Calculations on the (001) facet of Cu$_3$Ni$_2$ (C2/m) (thickness t = 11.8 Å) with r²SCAN yield an average distance from each atom to its closest neighbor of 2.435 angstrom, a distance between the top and bottom atomic planes of the slab of 10.79 angstrom and a minimum interatomic distance of 2.375 angstrom.
With GGA-PBEsol, we obtain for the (100) facet of zirconium titanate (ZrTiO$_4$) (C2) (thickness t = 9.7 Å) an average distance from each atom to its closest neighbor of 1.886 angstrom, a distance between the top and bottom atomic planes of the slab of 9.160 angstrom and a minimum interatomic distance of 1.784 angstrom.
With GGA-PBEsol, we obtain for the (11$\bar{2}$0) facet of CuCo (P$\bar{6}$m2) (thickness t = 3.7 Å) an average distance from each atom to its closest neighbor of 2.313 angstrom, a distance between the top and bottom atomic planes of the slab of 2.427 angstrom and a minimum interatomic distance of 2.128 angstrom.
Calculations on the (001) facet of SnCuAg (I4/mmm) (thickness t = 6.4 Å) with GGA-PBE yield an average distance from each atom to its closest neighbor of 2.729 angstrom, a distance between the top and bottom atomic planes of the slab of 3.624 angstrom and a minimum interatomic distance of 2.703 angstrom.
With GGA-PBEsol, we obtain for the (110) facet of TaTiSi$_4$ (F222) (thickness t = 6.2 Å) an average distance from each atom to its closest neighbor of 2.438 angstrom, a distance between the top and bottom atomic planes of the slab of 5.537 angstrom and a minimum interatomic distance of 2.369 angstrom.
With GGA-PBEsol, we obtain for the (10-11) surface of BaGe3 (P63/mmc) (7.7 Å film) an average distance from each atom to its closest neighbor of 2.790 angstrom, a distance between the top and bottom atomic planes of the slab of 6.444 angstrom and a minimum interatomic distance of 2.543 angstrom.
Calculations on the (111) facet of antifluorite diberyllium boride (thickness t = 13.2 Å) with GGA-PBE yield an average distance from each atom to its closest neighbor of 1.962 angstrom, a distance between the top and bottom atomic planes of the slab of 11.53 angstrom and a minimum interatomic distance of 1.929 angstrom.
Calculations on the (10$\bar{1}$0) facet of TiHf$_2$C$_3$ (P$\bar{3}$m1) (thickness t = 8.3 Å) with r²SCAN yield an average distance from each atom to its closest neighbor of 2.125 angstrom, a distance between the top and bottom atomic planes of the slab of 7.072 angstrom and a minimum interatomic distance of 2.028 angstrom.